Crystal & Case & Theory & Remark & Result \\
\hline
aminated monoclinic HfO$_{2}$(001) with surface densities of 3.8 bridging NH$_{2}$/nm² and 3.8 bridging OH/nm² & band of the O-H stretch of hydrogen-bonded OH bonded to two Hf (the higher in wavenumber of 2 such; one mode per cell) at the reacting site after the step N-H* + MoO2Cl2 → N-MoO2Cl* + HCl, lateral cell size 1.1 nm² & r2SCAN+rVV10 & the product may have lower forms & mean bond length ⟨r⟩ of the stretching bonds 1.003 Å; longitudinal interatomic force constant (Cartesian IFC) of the bond 31.2 eV/Å²; length of the H···O hydrogen bond 1.66 Å \\
α-cristobalite SiO2(101) with 4.9 single silanols per nm² & band of the O-H stretch of hydrogen-bonded OH bonded to Si (one mode per cell) at the reacting site before the step Zn-O-H* + HfCl4 → Zn-O-HfCl3* + HCl (earlier: ZnMe2 binds at O-H and loses Me as CH4, then H2O replaces the grafted group's Me with OH, releasing CH4), 1.6 nm² cell & r2SCAN+rVV10 & - & mean bond length ⟨r⟩ of the stretching bonds 1.002 Å; longitudinal interatomic force constant (Cartesian IFC) of the bond 32.2 eV/Å²; length of the H···O hydrogen bond 1.62 Å \\
p(2×2) buckled-dimer reconstruction of clean Ge(100) & band of the symmetric C-H stretch of CH3 bonded to N (the higher in wavenumber of 2 such; 2 modes per cell) at the reacting site after the step Hf(NEtMe)4 → Hf(NEtMe)3* + NEtMe*, lateral cell size 1.3 nm² & r2SCAN+rVV10 & the product may have lower forms & mean bond length ⟨r⟩ of the stretching bonds 1.096 Å; longitudinal interatomic force constant (Cartesian IFC) of the bond 28.9 eV/Å²; participation of the named motion in the band 79 % \\
hydroxylated (0001) surface of α-Al$_{2}$O$_{3}$ at a bridging OH coverage of 15.3 nm⁻² & band of the C-C stretch of CH bonded to two C and Hf (mixed with the bend of CH bonded to two C and Hf; C-C stretch of CH3 bonded to C; the highest in wavenumber of 4 such; one mode per cell) at the reacting site after the step O-H* + Hf(MeCp)2Me(OMe) → O-Hf(MeCp)2(OMe)* + CH4, lateral cell size 1.4 nm² & GGA-PBEsol & the product may have lower forms & mean bond length ⟨r⟩ of the stretching bonds 1.417 Å \\
otherwise H-covered Si(110) & band of the Si-H stretch of SiH bonded to three Si (2 modes per cell) beside the reacting site before the step SiH3Cl(g) → SiH3* + Cl* (at two bonded surface atoms (bare Si and bare Si)), 1.3 nm² cell & GGA-PBEsol & - & mean bond length ⟨r⟩ of the stretching bonds 1.509 Å \\
bare anatase TiO2(101) & band of the Ti-O stretch of O bonded to Hf and two Ti (mixed with the symmetric Hf-O stretch of O bonded to Hf and two Ti; one mode per cell) at the reacting site after the step HfCl4 → HfCl3* + Cl*, 1.2 nm² cell & GGA-PBEsol & the product may have lower forms & mean bond length ⟨r⟩ of the stretching bonds 1.895 Å \\
clean Ir(111) surface & band of the Ir-H stretch of IrH bonded to 9 Ir (one mode per cell) at the reacting site after the step Pt(MeCp)Me3 → C9H15Pt* + H* (Pt(MeCp)Me3 dissociates at a C-H bond of the ring's methyl), lateral cell size 1.0 nm² & rev-vdW-DF2 & the product may have lower forms & mean bond length ⟨r⟩ of the stretching bonds 1.609 Å \\
(0001) face of beta-Si$_{3}$N$_{4}$ carrying 6.0 NH$_{2}$ sites and 6.0 NH sites per nm² & band of the Si-N stretch of NH2 bonded to Hf and Si (the lower in wavenumber of 2 such; one mode per cell) at the reacting site after the step N-H* + N-Hf(NH2)3* → (N)2Hf(NH2)2* + NH3 (earlier: HfCl4 binds at N-H and loses Cl as HCl, then NH3 replaces the grafted group's Cl with NH2, releasing HCl (three times)), lateral cell size 1.5 nm² & GGA-PBEsol & the product may have lower forms & mean bond length ⟨r⟩ of the stretching bonds 1.785 Å \\
amorphous InGaZnO$_{4}$ surface model (OH coverage = 6.9 nm⁻²) & band of the O-H stretch of OH bonded to Ga (the higher in wavenumber of 2 such; one mode per cell) at the reacting site after the step O-GaMe2* + H2O → O-GaMe(OH)* + CH4 (earlier: GaMe3 binds at O-H and loses Me as CH4), lateral cell size 1.2 nm² & r2SCAN+rVV10 & one small patch, and a learned potential made the glass; the product may have lower forms & mean bond length ⟨r⟩ of the stretching bonds 0.963 Å; longitudinal interatomic force constant (Cartesian IFC) of the bond 49.9 eV/Å² \\
adsorbate-free Si$_{0.25}$Ge$_{0.75}$(001)-2×1 & band of the Si-Si stretch of SiH3 bonded to Si (mixed with the motion of the slab's own bonds; one mode per cell) at the reacting site after the step Si2H6(g) → Si2H5* + H* (at the two atoms of one dimer (bare Si and bare Si)), lateral cell size 2.5 nm² & GGA-PBEsol & the product may have lower forms & mean bond length ⟨r⟩ of the stretching bonds 2.357 Å \\
bare Rh(111) & band of the symmetric Rh-Si stretch of Si bonded to three Rh (one mode per cell) at the reacting site after the step SiH3* → SiH2* + H* (earlier: SiH4 dissociates at its bond to H), 1.0 nm² cell & GGA-PBEsol & two H had left the Si atom beforehand, which the equation doesn't show; the product may have lower forms & mean bond length ⟨r⟩ of the stretching bonds 2.299 Å \\
m-WO$_{3}$(001) surface without adsorbates & band of the Mo-O stretch of O bonded to Mo (one mode per cell) at the reacting site after the step MoO2Cl2 → MoO2Cl* + Cl*, lateral cell size 1.1 nm² & r2SCAN+rVV10 & the product may have lower forms & mean bond length ⟨r⟩ of the stretching bonds 1.671 Å; longitudinal interatomic force constant (Cartesian IFC) of the bond 52.3 eV/Å² \\
adsorbate-free Si$_{0.5}$Ge$_{0.5}$(001)-2×1 & band of the Si-H stretch of SiH bonded to two Ge and Si (one mode per cell) at the reacting site after the step SiH3CH3(g) → SiH2CH3* + H* (at the two atoms of one dimer (bare Si and bare Si)), lateral cell size 2.5 nm² & r2SCAN+rVV10 & the product may have lower forms & mean bond length ⟨r⟩ of the stretching bonds 1.493 Å; longitudinal interatomic force constant (Cartesian IFC) of the bond 16.1 eV/Å² \\
clean Mo(110) surface & band of the C-C stretch of CH bonded to two C and Mo (mixed with the bend of CH bonded to two C and two Mo; the 3rd highest in wavenumber of 3 such; one mode per cell) at the reacting site after the step C5H5* → C5H4* + H* (earlier: Cp is adsorbed alone), lateral cell size 1.1 nm² & r2SCAN+rVV10 & the product may have lower forms & mean bond length ⟨r⟩ of the stretching bonds 1.433 Å; longitudinal interatomic force constant (Cartesian IFC) of the bond 25.7 eV/Å²; participation of the named motion in the band 37 % \\
clean Al(111) surface & band of the antisymmetric N-C stretch of CH3 bonded to N (mixed with the rock of CH3 bonded to N; the higher in wavenumber of 2 such; 4 modes per cell) at the reacting site after the step Hf(NMe2)4 → Hf(NMe2)3* + NMe2*, lateral cell size 1.1 nm² & rev-vdW-DF2 & the product may have lower forms & mean bond length ⟨r⟩ of the stretching bonds 1.457 Å \\
clean Ru(0001) surface & band of the symmetric W-C stretch of C bonded to O and W (one mode per cell) at the reacting site after the step W(CO)6 → W(CO)5* + CO*, lateral cell size 1.0 nm² & GGA-PBEsol & the product may have lower forms & mean bond length ⟨r⟩ of the stretching bonds 2.019 Å \\
AlN(10-10), with one OH on each top Al and one H on each top N & band of the O-H stretch of weakly hydrogen-bonded OH bonded to Al (3 modes per cell) at the reacting site before the step O-H* + SiMe3(NMe2) → O-SiMe3* + HNMe2, 0.9 nm² cell & GGA-PBEsol & - & mean bond length ⟨r⟩ of the stretching bonds 0.977 Å \\
zincblende ZnS(110) surface with one H$_{2}$S adsorbed per surface Zn atom and 1/3 of the molecules dissociated to SH + H & band of the S-H stretch of hydrogen-bonded SH2 bonded to Zn (the higher in wavenumber of 2 such; one mode per cell) at the reacting site after the step S-H* + MoO2Cl2 → S-MoO2Cl* + HCl, lateral cell size 1.2 nm² & rev-vdW-DF2 & the product may have lower forms & mean bond length ⟨r⟩ of the stretching bonds 1.368 Å \\
clean Co(0001) surface & band of the Hf-Cl stretch of Cl bonded to Co and Hf (one mode per cell) at the reacting site after the step HfCl4 → HfCl3* + Cl*, lateral cell size 0.8 nm² & rev-vdW-DF2 & the product may have lower forms & mean bond length ⟨r⟩ of the stretching bonds 2.390 Å \\